Calculated properties

Q: What does DFT-PBEsol give for monoclinic Sn4S5Se3 (Cm, monoclinic) (-3.6% [010] uniaxial strain)?
A: The longest distance from Se to its first shell of neighbours is 2.699 Å and the mean transverse strain is 0.787 %.

Q: What does DFT (r2SCAN) give for triclinic LuTaO4 (P1, triclinic) (remark: doubtful: it includes the strain energy of another functional's geometry)?
A: The energy relative to the P2/c order is 76.03 meV/atom.

Task: estimate the PET-OMAD-S (machine-learned potential) result for rhombohedral Hf2CSi (R-3m, rhombohedral).
Answer: elastic constant C44 81.83 GPa

Task: estimate the DFT (r2SCAN) result for Sn4S5TeSe2 (Cm).
Answer: energy of formation -0.42 eV/atom

Q: What does DFT-PBEsol give for monoclinic Y2GeSiO7 (C2/m, monoclinic) (ordering with C2/m symmetry, 0% of pairs unlike)?
A: The energy of formation is -3.01 eV/atom.

Q: What does PET-MAD-S 1.6 (machine-learned potential) give for tetragonal In2AlNAs2 (I-4m2, tetragonal)?
A: The bulk modulus is 79 GPa.

Q: What does DFT-PBE give for HgZn2Sn3P6 (P-4m2)?
A: The theoretical band gap is 0.00 eV.

Task: estimate the DFT (r2SCAN) result for trigonal In5YN6 (P31m, trigonal).
Answer: density 6.448 g/cm³, mean distance to the nearest neighbour 2.172 Å, lattice constant a 6.231 Å, lattice constant c 5.722 Å and mean distance from the Y site to its 4 nearest neighbours 2.256 Å